Q: What does rVV10 give for a MoCo3Al2(110) slab (space group P4/mmm) (9.7 Å thick layer)?
A: The near-Fermi-level density of states (DOS, window half-width ≈ 0.2 eV) is 0.769 states/eV per atom.

Q: What does LDA give for a NbRuP(001) slab (space group Pnma) (14.3 Å thick layer)?
A: The near-Fermi-level density of states (DOS, window half-width ≈ 0.2 eV) is 0.622 states/eV per atom.

Q: What does HSE06 give for the (010) surface of Pd3Au4 (space group Immm) (7.9 Å film)?
A: The near-Fermi-level density of states (DOS, window half-width ≈ 0.2 eV) is 0.286 states/eV per atom.

Task: estimate the PBEsol result for GdFeC2 (space group Amm2) (remark: doubtful).
Answer: near-Fermi-level density of states (DOS, window half-width ≈ 0.2 eV) 0.517 states/eV per atom, ⟨vF⟩ 1.891 10⁵ m/s, degree of spin polarisation around EF 21.73 % and highest spin moment of any atom 6.895 μ_B

Task: estimate the HSE06 result for a Sn2Si7C(11-20) slab (space group R3m) (5.8 Å thick layer).
Answer: near-Fermi-level density of states (DOS, window half-width ≈ 0.2 eV) 0.197 states/eV per atom

Task: estimate the SG4 result for Zr2NiGe2 (space group C2/m).
Answer: near-Fermi-level density of states (DOS, window half-width ≈ 0.2 eV) 0.551 states/eV per atom

Task: estimate the r2SCAN+SOC result for a Ti6CuTe2(10-10) slab (space group P-62m) (12.2 Å thick layer).
Answer: near-Fermi-level density of states (DOS, window half-width ≈ 0.2 eV) 1.350 states/eV per atom

Task: estimate the r²SCAN result for an Y6RuSb2(10-10) slab (space group P-62m) (14.1 Å thick layer).
Answer: near-Fermi-level density of states (DOS, window half-width ≈ 0.2 eV) 0.893 states/eV per atom